First-principles data

When tetragonal In2RhNi2Sc5 (space group P4/mbm, no. 127) is calculated with DFT-r2SCAN, the average partial charge on scandium by Bader partitioning is 1.44 e, the average partial charge on nickel by Bader partitioning is -1.63 e, the average partial charge on rhodium by Bader partitioning is -2.23 e and the average partial charge on indium by Bader partitioning is -0.86 e.

When hexagonal Ti3Si (space group P6_3/mmc, no. 194) is calculated with DFT-r2SCAN, the average partial charge on titanium by Bader partitioning is 0.68 e and the average partial charge on silicon by Bader partitioning is -2.05 e.

We ran DFT-r2SCAN on monoclinic PdCaF5 (space group C2/c, no. 15) and found that its average partial charge on calcium by Bader partitioning is 1.72 e, its average partial charge on palladium by Bader partitioning is 1.65 e and its average partial charge on fluorine by Bader partitioning is -0.67 e.

When triclinic C24H32N2O4 (space group P-1, no. 2) is calculated with r2SCAN+rVV10, the average partial charge on carbon by Bader partitioning is 0.22 e, the average partial charge on hydrogen by Bader partitioning is 0.07 e, the average partial charge on oxygen by Bader partitioning is -1.18 e and the average partial charge on nitrogen by Bader partitioning is -1.29 e.

When orthorhombic Pd2BaP (space group Cmmm, no. 65) is calculated with DFT-r2SCAN, the average partial charge on barium by Bader partitioning is 1.29 e, the average partial charge on palladium by Bader partitioning is -0.41 e and the average partial charge on phosphorus by Bader partitioning is -0.47 e.

We ran DFT-r2SCAN on tetragonal Ga2Ba2KF11 (space group I4/mmm, no. 139) and found that its average partial charge on potassium by Bader partitioning is 0.94 e, its average partial charge on barium by Bader partitioning is 1.74 e, its average partial charge on gallium by Bader partitioning is 2.18 e and its average partial charge on fluorine by Bader partitioning is -0.80 e.

We ran r2SCAN+rVV10 on C16H17NO5 (space group P-1) and found that its average partial charge on carbon by Bader partitioning is 0.28 e, its average partial charge on hydrogen by Bader partitioning is 0.17 e, its average partial charge on oxygen by Bader partitioning is -1.24 e and its average partial charge on nitrogen by Bader partitioning is -1.19 e.

When RaSrAm2O6 (space group P21/m) is calculated with DFT-r2SCAN, the average partial charge on radium by Bader partitioning is 1.59 e, the average partial charge on strontium by Bader partitioning is 1.63 e, the average partial charge on americium by Bader partitioning is 2.27 e and the average partial charge on oxygen by Bader partitioning is -1.30 e.

When trigonal zirconium molybdate (ZrMo2O8) (space group P-3m1, no. 164) is calculated with DFT-r2SCAN, the average partial charge on zirconium by Bader partitioning is 2.79 e, the average partial charge on molybdenum by Bader partitioning is 2.77 e and the average partial charge on oxygen by Bader partitioning is -1.04 e.

When tetragonal Ni4Ca3B4N3 (space group I4/mmm, no. 139) is calculated with DFT-r2SCAN, the average partial charge on calcium by Bader partitioning is 1.46 e, the average partial charge on nickel by Bader partitioning is -0.13 e, the average partial charge on boron by Bader partitioning is 0.63 e and the average partial charge on nitrogen by Bader partitioning is -2.14 e.

We ran r2SCAN+rVV10 on monoclinic La2ONAt (space group C2/m, no. 12) and found that its average partial charge on lanthanum by Bader partitioning is 1.90 e, its average partial charge on oxygen by Bader partitioning is -1.36 e, its average partial charge on nitrogen by Bader partitioning is -1.72 e and its average partial charge on astatine by Bader partitioning is -0.73 e.

We ran DFT-r2SCAN on V5Ni4P4 (space group I4/m) and found that its average partial charge on vanadium by Bader partitioning is 1.03 e, its average partial charge on nickel by Bader partitioning is -0.10 e and its average partial charge on phosphorus by Bader partitioning is -1.19 e.

When Rb2Na3TlI6 (space group C2/m) is calculated with r2SCAN+rVV10, the average partial charge on rubidium by Bader partitioning is 0.81 e, the average partial charge on sodium by Bader partitioning is 0.87 e, the average partial charge on thallium by Bader partitioning is 0.59 e and the average partial charge on iodine by Bader partitioning is -0.80 e.

We ran r2SCAN+U on hexagonal cuprous ferrite and found that its average partial charge on copper by Bader partitioning is 0.61 e, its average partial charge on iron by Bader partitioning is 1.91 e and its average partial charge on oxygen by Bader partitioning is -1.26 e.

When tetragonal RuVNb6 (space group I4/mmm, no. 139) is calculated with DFT-r2SCAN, the average partial charge on niobium by Bader partitioning is 0.20 e, the average partial charge on vanadium by Bader partitioning is 0.35 e and the average partial charge on ruthenium by Bader partitioning is -1.55 e.

When rhombohedral BiSnAu2 (space group R-3m, no. 166) is calculated with DFT-r2SCAN, the average partial charge on gold by Bader partitioning is -0.69 e, the average partial charge on tin by Bader partitioning is 0.78 e and the average partial charge on bismuth by Bader partitioning is 0.61 e.

We ran DFT-r2SCAN on orthorhombic magnesium sulfide (MgS) (space group Pmmn, no. 59) and found that its average partial charge on magnesium by Bader partitioning is 1.68 e and its average partial charge on sulfur by Bader partitioning is -1.68 e.

We ran r2SCAN+rVV10 on monoclinic In2CsI3 (space group C2/c, no. 15) and found that its average partial charge on cesium by Bader partitioning is 0.80 e, its average partial charge on indium by Bader partitioning is 0.63 e and its average partial charge on iodine by Bader partitioning is -0.69 e.

We ran DFT-r2SCAN on tetragonal In3HgK (space group I4mm, no. 107) and found that its average partial charge on potassium by Bader partitioning is 0.76 e, its average partial charge on mercury by Bader partitioning is -0.67 e and its average partial charge on indium by Bader partitioning is -0.03 e.

When tetragonal Ti2BaP2O (space group P4/mmm, no. 123) is calculated with DFT-r2SCAN, the average partial charge on barium by Bader partitioning is 1.40 e, the average partial charge on titanium by Bader partitioning is 1.61 e, the average partial charge on phosphorus by Bader partitioning is -1.62 e and the average partial charge on oxygen by Bader partitioning is -1.38 e.

When VRh4Pt4 (space group I4/mmm) is calculated with DFT-r2SCAN, the average partial charge on vanadium by Bader partitioning is 1.40 e, the average partial charge on rhodium by Bader partitioning is -0.01 e and the average partial charge on platinum by Bader partitioning is -0.34 e.

We ran r2SCAN+rVV10 on Sn3TeSe6 (space group P21/m) and found that its average partial charge on tin by Bader partitioning is 1.07 e, its average partial charge on tellurium by Bader partitioning is 0.78 e and its average partial charge on selenium by Bader partitioning is -0.66 e.

We ran DFT-r2SCAN on cubic Co2ZrSc (space group Fm-3m, no. 225) and found that its average partial charge on scandium by Bader partitioning is 1.47 e, its average partial charge on zirconium by Bader partitioning is 1.32 e and its average partial charge on cobalt by Bader partitioning is -1.40 e.

When tetragonal Pd2MnTi (space group I4/mmm, no. 139) is calculated with DFT-r2SCAN, the average partial charge on titanium by Bader partitioning is 1.43 e, the average partial charge on manganese by Bader partitioning is 0.59 e and the average partial charge on palladium by Bader partitioning is -1.01 e.